Computed values

compound & case & functional & remark & initial-state zinc 1s core-electron binding energy minus its mean value in the film without defects [eV] & ΔEB(Zn 1s, initial state) with respect to the same site in the defect-free cell [eV] \\
\hline
amorphous InGaZnO4 & Zn atom (bonded to 5 O; 3.07 Å from the defect) at interstitial H (charge +1; as a hydroxyl; nearest metals Zn at 2.3 Å, In at 2.5 Å, Zn at 2.6 Å, Ga at 2.6 Å and Zn at 2.8 Å) & DFT-r2SCAN & not checked against measurements; a learned potential made the glass; without the cell's charged background, about 0.2 eV higher per unit of positive charge; with the core hole its sign may differ & -0.15 & 0.00 \\
In-Zn-O in the amorphous phase (In:Zn at. ratio 1:2) & Zn atom (bonded to 3 O; to 4 O without the defect; 3.59 Å from the defect) at interstitial H (charge -1; as a hydroxyl; nearest metals Zn at 2.5 Å, Zn at 2.5 Å, Zn at 2.7 Å, In at 2.9 Å and Zn at 3.1 Å) & DFT-r2SCAN & not checked against measurements; a learned potential made the glass; it may ionize in a larger cell; metals trap two of the electrons, and in HSE06 such forms are almost never as stable as charge +1; includes a lasting rearrangement of the glass; without the cell's charged background, about 0.2 eV higher per unit of positive charge; with the core hole its sign may differ & 0.56 & 0.77 \\
a-InGaZnO (In:Ga:Zn = 1:3:6) & Zn atom (bonded to 4 O; 3.44 Å from the defect) at an O vacancy (charge 0; the missing O was bonded to 1 Ga and 3 Zn; nearest metals Ga at 1.6 Å, Zn at 1.6 Å, Zn at 1.9 Å, Zn at 2.5 Å and Zn at 3.3 Å) & DFT-r2SCAN & not checked against measurements; a learned potential made the glass; with the core hole its sign may differ & -0.11 & -0.03 \\
In-Zn-O in the amorphous phase (In:Zn at. ratio 1:3) & Zn atom (bonded to 4 O; 3.18 Å from the defect) at interstitial H (charge -1; as a hydroxyl; nearest metals Zn at 2.2 Å, Zn at 2.4 Å, Zn at 2.4 Å, Zn at 2.4 Å and Zn at 2.4 Å) & DFT-r2SCAN & not checked against measurements; a learned potential made the glass; it may ionize in a larger cell; metals trap two of the electrons, and in HSE06 such forms are almost never as stable as charge +1; without the cell's charged background, about 0.2 eV higher per unit of positive charge; with the core hole its sign may differ & 0.18 & 0.22 \\
a-InGaZnO (In:Ga:Zn = 5:1:3) & Zn atom (bonded to 3 O and 1 H; to 4 O without the defect; 1.77 Å from the defect) at an O vacancy holding one H (charge +1; as H on metal; the missing O was bonded to 1 Ga and 2 Zn; nearest metals Ga at 1.9 Å, Zn at 2.0 Å, Zn at 2.3 Å, In at 3.0 Å and Ga at 3.4 Å) & DFT-r2SCAN & not checked against measurements; a learned potential made the glass; without the cell's charged background, about 0.2 eV higher per unit of positive charge; with the core hole its sign may differ & 0.80 & 0.93 \\
amorphous In-Ga-Zn oxide (In:Ga:Zn = 1:1:4) & Zn atom (bonded to 4 O; 3.80 Å from the defect) at an O vacancy (charge 0; the missing O was bonded to 4 Zn; nearest metals Zn at 1.7 Å, Zn at 1.9 Å, Zn at 1.9 Å, Zn at 3.0 Å and In at 3.4 Å) & DFT-r2SCAN & not checked against measurements; a learned potential made the glass; with the core hole its sign may differ & -0.33 & -0.17 \\
a-InGaZnO (In:Ga:Zn = 4:2:3) & Zn atom (bonded to 5 O; to 4 O without the defect; 2.46 Å from the defect) at interstitial H (charge +1; as a hydroxyl; nearest metals Zn at 2.5 Å, Zn at 2.5 Å, In at 2.5 Å, Ga at 2.8 Å and Ga at 2.8 Å) & DFT-r2SCAN & not checked against measurements; a learned potential made the glass; without the cell's charged background, about 0.2 eV higher per unit of positive charge; with the core hole its sign may differ & 0.09 & 0.18 \\
amorphous Ga-Zn oxide (Ga:Zn = 1:2) & Zn atom (bonded to 4 O; 3.33 Å from the defect) at an O vacancy holding two H (charge +2; as one H on metal and a hydroxyl; the missing O was bonded to 1 Ga and 3 Zn; nearest metals Ga at 1.9 Å, Zn at 1.9 Å, Zn at 2.1 Å, Zn at 2.8 Å and Zn at 3.3 Å) & DFT-r2SCAN & not checked against measurements; a learned potential made the glass; without the cell's charged background, about 0.2 eV higher per unit of positive charge; with the core hole its sign may differ & 0.37 & 0.22 \\
a-InGaZnO (In:Ga:Zn = 1:1:2) & Zn atom (bonded to 4 O; 3.84 Å from the defect) at interstitial H (charge -1; as H on metal; nearest metals Zn at 1.5 Å, In at 2.0 Å, In at 3.3 Å, Zn at 3.6 Å and In at 3.7 Å) & DFT-r2SCAN & not checked against measurements; a learned potential made the glass; usually not the lowest form at this charge; includes a lasting rearrangement of the glass; without the cell's charged background, about 0.2 eV higher per unit of positive charge; with the core hole its sign may differ & -0.28 & -0.12 \\
In-Zn-O in the amorphous phase (In:Zn at. ratio 1:5) & Zn atom (bonded to 4 O; 3.88 Å from the defect) at an O vacancy (charge 0; the missing O was bonded to 1 In and 3 Zn; nearest metals Zn at 1.6 Å, Zn at 1.7 Å, In at 2.2 Å, Zn at 2.6 Å and Zn at 3.1 Å) & DFT-r2SCAN & not checked against measurements; a learned potential made the glass; with the core hole its sign may differ & -0.13 & -0.04 \\
a-InGaZnO (In:Ga:Zn = 2:1:3) & Zn atom (bonded to 4 O; to 5 O without the defect; 2.11 Å from the defect) at an O vacancy (charge +2; the missing O was bonded to 1 In, 1 Ga and 2 Zn; nearest metals Zn at 2.1 Å, Zn at 2.1 Å, In at 2.4 Å, Ga at 2.6 Å and In at 3.0 Å) & DFT-r2SCAN & not checked against measurements; a learned potential made the glass; without the cell's charged background, about 0.2 eV higher per unit of positive charge; with the core hole its sign may differ & 0.55 & 0.47 \\
In-Zn-O in the amorphous phase (In:Zn at. ratio 1:1) & Zn atom (bonded to 4 O and 1 H; to 4 O without the defect; 1.84 Å from the defect) at interstitial H (charge -1; as H on metal; nearest metals Zn at 1.7 Å, Zn at 1.8 Å, In at 2.2 Å, Zn at 3.3 Å and Zn at 3.3 Å) & DFT-r2SCAN & not checked against measurements; a learned potential made the glass; usually not the lowest form at this charge; includes a lasting rearrangement of the glass; without the cell's charged background, about 0.2 eV higher per unit of positive charge; with the core hole its sign may differ & 0.31 & 0.07 \\